Relaxed structures from a DFT study of Au on Ga's site at the Ga core of the Lomer edge dislocation in GaAs (F-43m)

They can include metastable forms and reference structures, such as a clean host or a free molecule. Learned potentials proposed many of the starting structures, and made any amorphous part.

The defect in the dipole's cell (As280AuGa279), relaxed in r2SCAN:
560
Lattice="19.9079 -20.1493 -2.0116 19.9108 20.1493 1.9971 0 0 16.0337" pbc="T T T"
Ga 19.956 -18.009 -0.009
As 22.047 -16.566 -0.011
As 18.077 -16.521 -0.01
Ga 24.425 -12.273 -0.01
Ga 20.433 -12.247 -0.009
Ga 16.541 -12.149 -0.009
Ga 12.63 -11.988 -0.004
As 26.506 -10.874 -0.011
As 18.522 -10.754 -0.007
As 22.444 -10.806 -0.01
As 10.615 -10.684 -0.002
As 14.635 -10.687 -0.007
Ga 8.664 -6.719 0.032
Ga 12.586 -6.734 0.04
Ga 16.459 -6.552 -0.015
Ga 20.342 -6.47 -0.012
Ga 24.361 -6.463 -0.011
Ga 28.463 -6.372 -0.012
Ga 32.589 -6.373 -0.013
As 6.791 -5.22 -0.011
As 14.448 -5.223 -0.007
As 18.321 -5.033 -0.009
As 22.294 -5.025 -0.01
As 26.344 -4.974 -0.011
As 34.707 -4.974 -0.012
As 30.526 -4.854 -0.01
Ga 5.571 -0.813 0.005
Ga 15.659 -0.811 0.003
Ga 1.558 -0.743 -0.001
Ga 19.673 -0.743 -0.007
Ga 23.714 -0.702 -0.009
Ga 37.336 -0.702 -0.014
Ga 27.812 -0.626 -0.011
Ga 33.239 -0.626 -0.013
As 10.632 -5.424 0.128
Ga 9.411 -1.151 0.074
Ga 11.822 -1.144 0.094
As 19.562 -19.409 1.995
Ga 18.293 -15.103 1.994
Ga 22.257 -15.139 1.994
As 20.326 -13.673 1.995
As 24.34 -13.725 1.995
As 16.477 -13.529 1.996
Ga 10.616 -9.357 2.014
Ga 14.64 -9.37 2.016
Ga 18.515 -9.355 1.994
Ga 22.442 -9.359 1.993
Ga 26.494 -9.384 1.993
Ga 30.525 -9.391 1.992
As 8.597 -8.061 2.028
As 12.64 -8.07 2.036
As 16.56 -7.929 1.992
As 20.455 -7.894 1.994
As 24.453 -7.923 1.993
As 28.508 -7.868 1.993
Ga 10.62 -4.041 2.046
Ga 6.86 -3.864 1.998
Ga 14.376 -3.864 2
Ga 18.145 -3.623 1.998
Ga 22.116 -3.596 1.996
Ga 26.212 -3.519 1.994
Ga 34.839 -3.52 1.992
Ga 30.526 -3.36 1.993
As 8.803 -2.51 2.011
As 12.434 -2.508 2.024
As 5.136 -2.212 2.003
As 16.097 -2.21 2
As 20.035 -2.149 1.996
As 24.047 -2.121 1.994
As 37.003 -2.121 1.989
As 28.218 -2.028 1.993
As 32.833 -2.028 1.991
Ga 8.181 1.94 2.017
Ga 13.051 1.943 2.018
Ga 4.059 2.1 2.003
Ga 17.173 2.101 1.999
Ga 21.185 2.14 1.995
Ga 25.125 2.197 1.995
Ga 35.927 2.198 1.989
Ga 28.793 2.672 1.993
Ga 32.26 2.673 1.991
As 10.616 3.126 2.004
As 6.235 3.487 2.006
As 14.997 3.488 2.006
As 19.094 3.584 1.996
As 23.064 3.628 1.995
As 26.768 3.921 1.993
As 34.284 3.922 1.991
As 30.526 4.268 1.992
Ga 8.598 7.732 2.001
Ga 12.635 7.732 2.001
Ga 16.716 7.875 1.999
Ga 20.709 7.902 1.996
Ga 24.601 8 1.992
Ga 28.512 8.161 1.995
As 10.617 9.254 2
As 14.636 9.275 1.999
As 18.697 9.342 1.998
As 22.619 9.395 1.994
As 26.506 9.462 1.993
Ga 24.691 13.599 1.983
Ga 16.783 13.686 1.997
Ga 20.803 13.679 1.993
As 18.849 15.124 1.996
As 22.826 15.116 1.994
Ga 19.955 -18.008 3.999
As 22.045 -16.563 3.999
As 18.077 -16.521 3.998
Ga 24.424 -12.27 3.997
Ga 16.554 -12.164 4.009
Ga 20.435 -12.248 3.999
Ga 12.634 -11.998 4.007
As 26.506 -10.873 3.997
As 18.525 -10.754 3.999
As 22.444 -10.803 3.998
As 10.615 -10.701 4.013
As 14.648 -10.71 4.016
Ga 8.638 -6.689 4.008
Ga 12.595 -6.688 4.009
Ga 16.486 -6.567 4.002
Ga 20.356 -6.474 4
Ga 24.369 -6.464 3.998
Ga 28.465 -6.372 3.998
Ga 32.586 -6.372 3.997
As 10.616 -5.372 4.035
As 6.739 -5.226 4.003
As 14.493 -5.226 4.005
As 18.342 -5.037 4.001
As 22.307 -5.027 4
As 26.35 -4.974 3.998
As 34.701 -4.974 3.996
As 30.525 -4.852 3.997
Ga 9.4 -1.224 4.009
Ga 11.833 -1.223 4.019
Ga 5.561 -0.818 4.007
Ga 15.67 -0.817 4.005
Ga 1.549 -0.745 4.007
Ga 19.682 -0.744 4.001
Ga 23.72 -0.703 3.999
Ga 37.331 -0.703 3.994
Ga 27.815 -0.626 3.997
Ga 33.237 -0.626 3.995
As 7.752 0.543 4.008
As 13.479 0.545 4.009
As 3.683 0.697 4.008
As 17.548 0.698 4.003
As 21.578 0.74 3.999
As 25.617 0.809 3.999
As 35.435 0.81 3.993
As 29.282 1.334 3.996
As 31.77 1.335 3.995
Ga 10.616 4.652 4.007
Ga 6.398 4.928 4.009
Ga 14.835 4.929 4.009
Ga 18.884 5.01 4.001
Ga 22.849 5.045 3.998
Ga 26.678 5.294 3.997
Ga 34.374 5.295 3.995
Ga 30.526 5.567 3.997
As 8.579 6.229 4.006
As 12.653 6.228 4.005
As 16.801 6.424 4.005
As 20.816 6.476 4
As 24.664 6.62 3.996
As 28.515 6.824 3.997
As 32.537 6.824 3.996
Ga 14.649 10.765 4.003
Ga 18.701 10.79 4
Ga 22.628 10.795 3.995
Ga 26.508 10.785 4.013
As 16.69 12.226 4.002
As 24.584 12.222 3.99
As 12.635 12.281 4.004
As 20.687 12.255 3.998
Ga 22.999 16.526 4.001
Ga 19.027 16.554 4.002
As 21.108 18 4
As 19.561 -19.408 6.005
Ga 18.3 -15.112 6.007
Ga 22.258 -15.138 6.004
As 20.327 -13.671 6.005
As 24.34 -13.723 6.001
As 16.485 -13.542 6.009
Ga 18.522 -9.363 6.006
Ga 22.445 -9.36 6.004
Ga 26.495 -9.384 6.002
Ga 30.525 -9.391 6.001
Ga 10.615 -9.347 6.008
Ga 14.627 -9.348 6.007
As 8.604 -8.034 6.007
As 12.625 -8.033 6.009
As 16.57 -7.936 6.008
As 20.46 -7.897 6.005
As 24.456 -7.924 6.003
As 28.508 -7.868 6.002
Ga 10.615 -4.029 6.009
Ga 6.852 -3.864 6.008
Ga 14.379 -3.864 6.01
Ga 18.15 -3.625 6.006
Ga 22.121 -3.596 6.004
Ga 26.214 -3.519 6.002
Ga 34.836 -3.52 6
Ga 30.526 -3.36 6.001
As 8.793 -2.506 6.004
As 12.437 -2.507 6.013
As 5.129 -2.212 6.01
As 16.101 -2.212 6.007
As 20.039 -2.149 6.006
As 24.05 -2.12 6.004
As 37 -2.12 5.999
As 28.219 -2.027 6.002
As 32.831 -2.027 6
Ga 8.184 1.927 6.008
Ga 13.047 1.927 6.009
Ga 4.057 2.104 6.011
Ga 17.175 2.104 6.007
Ga 21.185 2.141 6.003
Ga 25.124 2.196 6.003
Ga 35.928 2.197 5.998
Ga 28.792 2.67 6.001
Ga 32.26 2.671 6
As 10.616 3.124 6.009
As 6.239 3.481 6.009
As 14.992 3.481 6.009
As 19.095 3.586 6.006
As 23.063 3.627 6.002
As 26.768 3.919 6
As 34.284 3.92 5.998
As 30.526 4.265 5.999
Ga 8.598 7.734 6.008
Ga 12.636 7.734 6.008
Ga 16.717 7.879 6.007
Ga 20.707 7.901 6.003
Ga 24.589 7.987 6.007
Ga 28.508 8.15 6.006
As 10.617 9.256 6.008
As 14.635 9.276 6.007
As 18.697 9.345 6.006
As 22.617 9.396 6
As 26.496 9.442 6.012
Ga 24.657 13.582 6.001
Ga 16.774 13.684 6.007
Ga 20.787 13.675 6.005
As 18.835 15.123 6.006
As 22.8 15.111 6.004
Ga 19.957 -18.01 8.012
As 22.047 -16.565 8.009
As 18.079 -16.523 8.013
Ga 24.426 -12.273 8.007
Ga 16.552 -12.161 8.007
Ga 20.435 -12.246 8.011
Ga 12.633 -11.998 8.007
As 26.506 -10.873 8.007
As 18.525 -10.753 8.014
As 22.446 -10.805 8.009
As 10.615 -10.701 8.003
As 14.646 -10.706 8.001
Ga 8.635 -6.689 8.007
Ga 12.593 -6.688 8.008
Ga 16.485 -6.567 8.013
Ga 20.355 -6.473 8.009
Ga 24.368 -6.464 8.007
Ga 28.465 -6.372 8.006
Ga 32.585 -6.372 8.005
As 10.613 -5.372 7.983
As 6.737 -5.226 8.012
As 14.492 -5.226 8.014
As 18.341 -5.037 8.011
As 22.306 -5.026 8.009
As 26.349 -4.974 8.007
As 34.7 -4.974 8.005
As 30.525 -4.852 8.006
Ga 9.398 -1.223 7.999
Ga 11.831 -1.225 8.009
Ga 5.56 -0.818 8.012
Ga 15.67 -0.817 8.01
Ga 1.548 -0.744 8.015
Ga 19.682 -0.743 8.01
Ga 23.72 -0.702 8.008
Ga 37.331 -0.702 8.003
Ga 27.814 -0.626 8.007
Ga 33.237 -0.626 8.005
As 7.751 0.544 8.009
As 13.478 0.543 8.01
As 3.683 0.698 8.015
As 17.547 0.698 8.01
As 21.578 0.742 8.009
As 25.617 0.809 8.009
As 35.434 0.811 8.003
As 29.282 1.334 8.006
As 31.77 1.336 8.005
Ga 10.616 4.653 8.01
Ga 6.397 4.93 8.008
Ga 14.834 4.928 8.008
Ga 18.883 5.011 8.011
Ga 22.841 5.037 8.009
Ga 26.675 5.287 8.007
Ga 34.377 5.288 8.005
Ga 30.526 5.561 8.006
As 8.579 6.229 8.012
As 12.653 6.229 8.011
As 16.799 6.424 8.011
As 20.814 6.477 8.01
As 24.656 6.607 8.006
As 28.513 6.813 8.006
As 32.539 6.814 8.005
Ga 14.647 10.765 8.012
Ga 18.697 10.788 8.011
Ga 22.62 10.786 8.007
Ga 26.514 10.801 8.006
As 16.686 12.225 8.012
As 24.572 12.213 8.006
As 12.633 12.281 8.013
As 20.681 12.252 8.009
Ga 22.992 16.524 8.009
Ga 19.022 16.553 8.01
As 21.103 18 8.009
As 19.567 -19.412 10.017
Ga 18.293 -15.102 10.015
Ga 22.257 -15.138 10.013
As 20.326 -13.672 10.014
As 24.342 -13.727 10.011
As 16.477 -13.528 10.017
Ga 10.615 -9.357 10.002
Ga 14.634 -9.364 10.001
Ga 18.514 -9.354 10.019
Ga 22.442 -9.359 10.014
Ga 26.493 -9.384 10.012
Ga 30.525 -9.391 10.01
As 8.591 -8.07 9.98
As 12.634 -8.062 9.986
As 16.558 -7.927 10.024
As 20.454 -7.894 10.016
As 24.453 -7.923 10.013
As 28.507 -7.868 10.011
Ga 10.61 -4.043 9.972
Ga 6.856 -3.864 10.017
Ga 14.371 -3.864 10.02
Ga 18.142 -3.623 10.014
Ga 22.115 -3.595 10.012
Ga 26.211 -3.519 10.011
Ga 34.839 -3.519 10.009
Ga 30.525 -3.359 10.01
As 8.797 -2.508 9.994
As 12.427 -2.512 10.006
As 5.133 -2.211 10.017
As 16.094 -2.211 10.014
As 20.033 -2.149 10.014
As 24.047 -2.12 10.013
As 37.002 -2.12 10.008
As 28.217 -2.027 10.011
As 32.832 -2.027 10.009
Ga 8.18 1.944 9.999
Ga 13.049 1.939 10.001
Ga 4.059 2.101 10.018
Ga 17.172 2.101 10.014
Ga 21.183 2.139 10.016
Ga 25.123 2.195 10.014
Ga 35.928 2.196 10.009
Ga 28.792 2.67 10.012
Ga 32.26 2.671 10.011
As 10.616 3.127 10.013
As 6.234 3.49 10.011
As 14.995 3.486 10.012
As 19.093 3.584 10.016
As 23.062 3.626 10.017
As 26.767 3.918 10.013
As 34.284 3.919 10.011
As 30.525 4.265 10.012
Ga 8.598 7.732 10.017
Ga 12.635 7.732 10.017
Ga 16.714 7.876 10.016
Ga 20.706 7.902 10.015
Ga 24.587 7.986 10.006
Ga 28.508 8.151 10.006
As 10.616 9.255 10.017
As 14.634 9.275 10.017
As 18.695 9.343 10.016
As 22.616 9.396 10.015
As 26.493 9.44 9.998
Ga 24.656 13.582 10.012
Ga 16.774 13.684 10.016
Ga 20.786 13.675 10.014
As 18.834 15.123 10.014
As 22.799 15.111 10.013
As 10.6 -5.425 11.892
Ga 11.817 -1.154 11.942
Ga 9.406 -1.142 11.924
Ga 19.956 -18.007 12.018
As 22.047 -16.563 12.016
As 18.077 -16.519 12.018
Ga 24.425 -12.274 12.016
Ga 20.433 -12.247 12.018
Ga 16.541 -12.149 12.021
Ga 12.629 -11.988 12.019
As 26.506 -10.875 12.015
As 18.522 -10.754 12.02
As 22.444 -10.806 12.016
As 10.615 -10.684 12.018
As 14.635 -10.687 12.021
Ga 8.646 -6.733 11.975
Ga 12.568 -6.721 11.982
Ga 16.452 -6.55 12.031
Ga 20.339 -6.469 12.021
Ga 24.36 -6.463 12.017
Ga 28.462 -6.372 12.015
Ga 32.588 -6.373 12.014
As 6.783 -5.222 12.024
As 14.44 -5.221 12.028
As 18.316 -5.032 12.021
As 22.292 -5.024 12.018
As 26.343 -4.974 12.015
As 34.706 -4.974 12.013
As 30.525 -4.853 12.013
Ga 5.571 -0.812 12.014
Ga 15.658 -0.813 12.012
Ga 1.559 -0.744 12.024
Ga 19.672 -0.743 12.018
Ga 23.714 -0.703 12.018
Ga 37.336 -0.702 12.013
Ga 27.812 -0.627 12.016
Ga 33.239 -0.626 12.014
As 7.728 0.578 12.007
As 13.497 0.569 12.011
As 3.688 0.695 12.027
As 17.542 0.694 12.023
As 21.572 0.737 12.021
As 25.614 0.807 12.019
As 35.437 0.808 12.013
As 29.282 1.333 12.016
As 31.77 1.334 12.015
Ga 10.616 4.65 12.019
Ga 6.401 4.925 12.02
Ga 14.831 4.924 12.019
Ga 18.883 5.011 12.019
Ga 22.848 5.046 12.019
Ga 26.678 5.295 12.015
Ga 34.374 5.295 12.013
Ga 30.526 5.568 12.014
As 8.58 6.228 12.021
As 12.652 6.227 12.021
As 16.798 6.421 12.02
As 20.815 6.476 12.019
As 24.664 6.621 12.018
As 28.515 6.824 12.015
As 32.537 6.825 12.013
Ga 14.648 10.765 12.021
Ga 18.699 10.789 12.021
Ga 22.626 10.795 12.02
Ga 26.502 10.779 11.998
As 16.688 12.226 12.021
As 24.581 12.221 12.022
As 12.634 12.281 12.021
As 20.685 12.254 12.02
Ga 22.997 16.526 12.016
Ga 19.026 16.554 12.018
As 21.107 18.001 12.018
As 19.567 -19.411 14.02
Ga 18.293 -15.102 14.022
Ga 22.257 -15.138 14.021
As 20.326 -13.672 14.021
As 24.342 -13.728 14.02
As 16.476 -13.529 14.023
Ga 18.512 -9.358 14.023
Ga 22.441 -9.36 14.02
Ga 26.493 -9.385 14.019
Ga 30.525 -9.392 14.018
Ga 10.616 -9.344 14.025
Ga 14.605 -9.335 14.023
As 8.622 -8.013 14.024
As 12.608 -8.013 14.024
As 16.556 -7.932 14.024
As 20.452 -7.896 14.021
As 24.451 -7.924 14.019
As 28.507 -7.869 14.019
Au 10.613 -4.246 14.027
Ga 7.065 -3.861 14.021
Ga 14.165 -3.862 14.029
Ga 18.056 -3.624 14.023
Ga 22.079 -3.594 14.021
Ga 26.199 -3.52 14.019
Ga 34.851 -3.521 14.017
Ga 30.526 -3.364 14.018
As 9 -2.375 14.01
As 12.228 -2.378 14.041
As 5.279 -2.223 14.026
As 15.951 -2.222 14.025
As 19.969 -2.155 14.022
As 24.022 -2.124 14.021
As 37.027 -2.124 14.016
As 28.21 -2.03 14.019
As 32.84 -2.03 14.018
Ga 8.186 1.933 14.026
Ga 13.044 1.933 14.025
Ga 4.06 2.104 14.028
Ga 17.172 2.105 14.023
Ga 21.184 2.142 14.022
Ga 25.125 2.198 14.021
Ga 35.927 2.199 14.016
Ga 28.792 2.672 14.019
Ga 32.26 2.673 14.018
As 10.615 3.124 14.026
As 6.24 3.484 14.026
As 14.99 3.483 14.025
As 19.093 3.586 14.023
As 23.064 3.629 14.022
As 26.768 3.922 14.02
As 34.283 3.922 14.018
As 30.526 4.268 14.018
Ga 8.598 7.731 14.026
Ga 12.635 7.731 14.025
Ga 16.716 7.875 14.024
Ga 20.709 7.902 14.022
Ga 24.6 8 14.022
Ga 28.512 8.161 14.017
As 10.616 9.253 14.026
As 14.635 9.274 14.025
As 18.697 9.342 14.024
As 22.619 9.395 14.021
As 26.506 9.462 14.021
Ga 24.684 13.598 14.028
Ga 16.781 13.686 14.025
Ga 20.799 13.679 14.025
As 18.847 15.125 14.024
As 22.82 15.116 14.023
As 7.731 0.571 16.041
As 13.501 0.576 16.043
As 3.688 0.694 16.028
As 17.543 0.695 16.024
As 21.573 0.738 16.024
As 25.615 0.808 16.024
As 35.437 0.809 16.018
As 29.282 1.334 16.022
As 31.77 1.335 16.021
Ga 10.616 4.65 16.032
Ga 6.401 4.925 16.032
Ga 14.832 4.924 16.031
Ga 18.884 5.011 16.027
Ga 22.849 5.046 16.026
Ga 26.68 5.296 16.023
Ga 34.372 5.297 16.021
Ga 30.526 5.569 16.022
As 8.58 6.227 16.031
As 12.652 6.227 16.03
As 16.798 6.421 16.028
As 20.816 6.476 16.026
As 24.665 6.62 16.024
As 28.516 6.827 16.023
As 32.536 6.828 16.021
Ga 14.649 10.764 16.029
Ga 18.701 10.788 16.028
Ga 22.63 10.792 16.025
Ga 26.536 10.814 16.024
As 16.69 12.225 16.028
As 24.586 12.217 16.023
As 12.635 12.28 16.029
As 20.689 12.252 16.026
Ga 23.084 16.525 16.025
Ga 19.062 16.555 16.027
As 21.171 17.993 16.026
